Computed values

When the Mössbauer signal from 193Ir nuclei in CuGe$_{4}$IrLa$_{2}$ (Amm2) is calculated with DFT-r2SCAN, the quadrupole splitting (Ir) is 0.49 mm/s, the field gradient Vzz (Ir) is 3.04 ×10²¹ V/m² and the field gradient's asymmetry (Ir) is 0.49.

When the 197Au Mössbauer spectrum of Sr3Pd2Au2Sn4 (Immm) is calculated with DFT-r2SCAN, the quadrupole splitting (Au) is 3.52 mm/s, the field gradient Vzz (Au) is 32.4 ×10²¹ V/m² and the field gradient's asymmetry (Au) is 0.37.

When the Mössbauer signal from 197Au nuclei in Au$_{2}$Ga$_{2}$SrZn (P$\bar{3}$m1) is calculated with DFT-r2SCAN, the quadrupole splitting (Au) is 1.06 mm/s, the field gradient Vzz (Au) is 10.0 ×10²¹ V/m² and the field gradient's asymmetry (Au) is 0.00.

When the Mössbauer signal from 197Au nuclei in AgAuPd$_{6}$ (P4/mmm) is calculated with DFT-r2SCAN, the quadrupole splitting (Au) is -0.01 mm/s.

We ran DFT-r2SCAN on the 197Au Mössbauer spectrum of Sr3Pt8Au (R3m) and found that its quadrupole splitting (Au) is -0.22 mm/s, its field gradient Vzz (Au) is -2.05 ×10²¹ V/m² and its field gradient's asymmetry (Au) is 0.00.

We ran DFT-r2SCAN on the Mössbauer signal from 193Ir nuclei in Ba$_{3}$InIr$_{2}$O$_{9}$ (P6$_{3}$/mmc) and found that its quadrupole splitting (Ir) is 4.96 mm/s, its field gradient Vzz (Ir) is 32.2 ×10²¹ V/m² and its field gradient's asymmetry (Ir) is 0.00.

When the Mössbauer signal from 197Au nuclei in AgAuS$_{3}$Te (P2$_{1}$/m) is calculated with DFT-r2SCAN, the quadrupole splitting (Au) is 2.82 mm/s, the field gradient Vzz (Au) is 26.5 ×10²¹ V/m² and the field gradient's asymmetry (Au) is 0.15.

When the 193Ir Mössbauer spectrum of Y5Ir2In4 (Pbam) is calculated with DFT-r2SCAN, the quadrupole splitting (Ir) is 5.17 mm/s, the field gradient Vzz (Ir) is 29.9 ×10²¹ V/m² and the field gradient's asymmetry (Ir) is 0.88.

We ran DFT-r2SCAN on the Mössbauer signal from 197Au nuclei in Au$_{2}$BiNa$_{4}$P (Amm2) and found that its quadrupole splitting (Au) is -4.70 mm/s, its field gradient Vzz (Au) is -42.5 ×10²¹ V/m² and its field gradient's asymmetry (Au) is 0.51.

When the Mössbauer signal from 193Ir nuclei in AlIr$_{2}$Mg$_{2}$ (P4/mbm) is calculated with DFT-r2SCAN, the quadrupole splitting (Ir) is -1.42 mm/s, the field gradient Vzz (Ir) is -9.10 ×10²¹ V/m² and the field gradient's asymmetry (Ir) is 0.26.

We ran DFT-r2SCAN on the Mössbauer signal from 193Ir nuclei in Hf$_{3}$IrSb$_{2}$Zr$_{3}$ (P$\bar{6}$2m) and found that its quadrupole splitting (Ir) is 6.53 mm/s, its field gradient Vzz (Ir) is 42.4 ×10²¹ V/m² and its field gradient's asymmetry (Ir) is 0.00.

We ran DFT-r2SCAN on the 193Ir Mössbauer spectrum of Sc3Ir2PdAl3 (P-62m) and found that its quadrupole splitting (Ir) is 4.07 mm/s, its field gradient Vzz (Ir) is 26.4 ×10²¹ V/m² and its field gradient's asymmetry (Ir) is 0.00.

When the Mössbauer signal from 197Au nuclei in AuF (P2$_{1}$/m) is calculated with r2SCAN+rVV10, the quadrupole splitting (Au) is 0.41 mm/s, the field gradient Vzz (Au) is 3.89 ×10²¹ V/m² and the field gradient's asymmetry (Au) is 0.11.

We ran DFT-r2SCAN on the Mössbauer signal from 193Ir nuclei in Ge$_{4}$IrSr$_{2}$Zn$_{3}$ (P$\bar{4}$m2) and found that its quadrupole splitting (Ir) is -0.80 mm/s, its field gradient Vzz (Ir) is -5.19 ×10²¹ V/m² and its field gradient's asymmetry (Ir) is 0.00.

We ran DFT-r2SCAN on the 193Ir Mössbauer spectrum of Fe2Co3Ir2 (C2/m) and found that its quadrupole splitting (Ir) is 0.68 mm/s, its field gradient Vzz (Ir) is 4.01 ×10²¹ V/m² and its field gradient's asymmetry (Ir) is 0.81.

We ran DFT-r2SCAN on the Mössbauer signal from 197Au nuclei in AuLa$_{2}$Zn$_{2}$ (C2/m) and found that its quadrupole splitting (Au) is 3.55 mm/s, its field gradient Vzz (Au) is 32.6 ×10²¹ V/m² and its field gradient's asymmetry (Au) is 0.39.

We ran DFT-r2SCAN on the 193Ir Mössbauer spectrum of Ba4IrSn (C2/c) and found that its quadrupole splitting (Ir) is -3.07 mm/s, its field gradient Vzz (Ir) is -19.9 ×10²¹ V/m² and its field gradient's asymmetry (Ir) is 0.08.

We ran DFT-r2SCAN on the Mössbauer signal from 193Ir nuclei in In$_{5}$Ir$_{2}$Zr$_{4}$ (P2/m) and found that its quadrupole splitting (Ir) is 5.16 mm/s, its field gradient Vzz (Ir) is 32.5 ×10²¹ V/m² and its field gradient's asymmetry (Ir) is 0.43.

We ran DFT-r2SCAN on the Mössbauer signal from 197Au nuclei in AgAuZn$_{2}$ (Cm) and found that its quadrupole splitting (Au) is -0.62 mm/s, its field gradient Vzz (Au) is -5.85 ×10²¹ V/m² and its field gradient's asymmetry (Au) is 0.02.

We ran DFT-r2SCAN on the Mössbauer signal from 197Au nuclei in AgAu$_{4}$Zn$_{3}$ (I4/mmm) and found that its quadrupole splitting (Au) is 0.75 mm/s, its field gradient Vzz (Au) is 6.21 ×10²¹ V/m² and its field gradient's asymmetry (Au) is 0.93.

We ran DFT-r2SCAN on the 193Ir Mössbauer spectrum of Zr5Ni2Ir (I4/mcm) and found that its quadrupole splitting (Ir) is -1.17 mm/s, its field gradient Vzz (Ir) is -7.58 ×10²¹ V/m² and its field gradient's asymmetry (Ir) is 0.00.

When the Mössbauer signal from 197Au nuclei in AuBa$_{4}$Zn$_{2}$ (Cmcm) is calculated with DFT-r2SCAN, the quadrupole splitting (Au) is -1.19 mm/s, the field gradient Vzz (Au) is -11.2 ×10²¹ V/m² and the field gradient's asymmetry (Au) is 0.03.

We ran DFT-r2SCAN on the 197Au Mössbauer spectrum of Pd5Ag5Au2 (C2/m) and found that its quadrupole splitting (Au) is -0.49 mm/s, its field gradient Vzz (Au) is -4.39 ×10²¹ V/m² and its field gradient's asymmetry (Au) is 0.54.

When the Mössbauer signal from 197Au nuclei in AuF$_{6}$Sr (C2/m) is calculated with DFT-r2SCAN, the quadrupole splitting (Au) is 2.32 mm/s, the field gradient Vzz (Au) is 21.2 ×10²¹ V/m² and the field gradient's asymmetry (Au) is 0.43.